Formula, Case, Method, Radial distance R of the 4 nearest P atoms from Si [angstrom], Longitudinal force constant ΦL(Si–P) for the 4 P atoms nearest to Si [eV/Å²]
cubic BP, "Si atom occupying a B lattice site (Si_B), in the q = +1 charge state", r2SCAN meta-GGA, 2.16, 14.2
GaP, "Si atom occupying a Ga lattice site (Si_Ga), in the q = +1 charge state", HSE06 hybrid DFT, 2.29, 7.5